Task: estimate the B3LYP-D4/C-PCM with no outer waters result for the aqueous [HfF5(OH)]²⁻ ion (S = 0 state in an octahedral environment).
Answer: distance from the most positive H to its bonded O atom 0.966 Å, E_ZPE 51.8 kJ/mol and CN(Hf) 6

Q: What does transition-state theory on optB88-vdW//r2SCAN+rVV10 give for the reaction N-H* + HfCp2Cl2 → N-Hf(C5H5)2Cl* + HCl (HfCp2Cl2 = dichlorobis(cyclopentadienyl)hafnium) at a full inhibitor layer of acetic acid (bound by AcOH + NH2* → C2H3O2* + NH3; 4.3 per nm²), less one molecule per cell, on amorphous Si3N4 with 4.3×10¹⁴ cm⁻² NH2 and 4.3×10¹⁴ cm⁻² NH (1.16 nm² surface unit cell, gas-phase pressure of 10 Pa) (remark: not checked against measurements; a spectator ligand has slipped on or left its metal; its edge-sharing tetrahedra may be unusually reactive; one patch of a glass that a learned potential made; the slab has a lower form; with estimated vibrations)?
A: The log10 of the net turnover frequency in s⁻¹ at 150 °C, neglecting competing reactions is -24.3, the log10 of the net turnover frequency in s⁻¹ at 250 °C, neglecting competing reactions is -19.9 and the log10 of the net turnover frequency in s⁻¹ at 350 °C, neglecting competing reactions is -17.1.